Simulation summary

GaZn2BaGe (I4mm, tetragonal)
functional: DFT (r2SCAN)
unscreened Drude plasma energy: 4.57 eV
unscreened plasma energy (minimum over polarisation directions): 3.82 eV
lowest bulk plasmon energy: 11.83 eV
αs (opaque sample): 46 %
luminous transmittance of a 10 nm thick film: 23 %
energy width ΔE of the hyperbolic window: 0.00 eV

K2(N3)Br (P4/mbm)
functional: r²SCAN shifted to the HSE06 gap
refractive index n (λ → ∞): 1.71
ε∞: 2.93
optical constant n at 589 nm: 1.74
long-wavelength birefringence: 0.227
birefringence Δn at 589 nm: 0.252
Abbe number: 30

Y4GaGeTe2 (P2/m)
functional: r²SCAN+rVV10
Y 4d PDOS per atom integrated over occupied states: 2.0
Y 4d-band center vs. EF (occupied states): -2.23 eV
Ga 4s PDOS per atom integrated over occupied states: 1.3
Ga 4s-band center vs. EF (occupied states): -5.84 eV
Ga 4p PDOS per atom integrated over occupied states: 2.5
Ga 4p-band center vs. EF (occupied states): -0.92 eV

MoW3Te4Se4 (P3m1, trigonal)
functional: r²SCAN+rVV10
shear elastic modulus: 34.7 GPa
E: 83.3 GPa
ν: 0.20
ρ_calc: 8.85 g/cm3
bulk modulus (K): 36.8 GPa
Ranganathan–Ostoja-Starzewski anisotropy index: 3.1

Ga2TeSeS (Cc, monoclinic)
functional: r²SCAN+rVV10
S quadrupolar coupling magnitude: 18.6 MHz
highest S NQR frequency: 9.35 MHz

PtCuCl4 (C2/c, monoclinic)
functional: r²SCAN+rVV10
m*_DOS (electrons): 7.0 m0
electron effective density of states (Nc) at 300 K: 4.7e+20 cm⁻³
energy offset of the next same-spin conduction band: 0.00 eV
hole effective mass mh*: 1.9 m0
density of states effective mass of holes: 1.8 m0
NV (300 K): 6.2e+19 cm⁻³

Ag2CaGe (Cm, monoclinic)
functional: DFT (r2SCAN)
theoretical Eg: 0.00 eV

Pb5BaS6 (C2/m, monoclinic)
functional: r²SCAN+rVV10
minimum lead–sulfur bond distance d_min: 2.90 Å
minimum barium–sulfur bond distance d_min: 3.08 Å

RhTbSi3 (I4mm, tetragonal)
functional: DFT (r2SCAN)
plasma frequency: 4.37 eV
Fermi velocity vF (rms): 6.51 ×10⁵ m/s
ρλ: 17.8 ×10⁻¹⁶ Ω m²
minimum plasma frequency: 3.99 eV
ωp,max: 4.54 eV
product of resistivity and electron mean free path along the most favourable axis: 17.1 ×10⁻¹⁶ Ω m²

CrPdAu2 (P4/mmm)
functional: DFT (r2SCAN)
magnetic moment per atom: 0.00 μB per atom

ordered Ba2.5Ca0.5Mg2 (P4/mmm, tetragonal)
functional: DFT (r2SCAN)
energy width ΔE of the hyperbolic window: 0.00 eV
mean ε2 over 800–2500 nm (interband only, no Drude term): 25

Cs2Mg2BiP (P4mm)
functional: r²SCAN+rVV10
formation energy: -0.69 eV per atom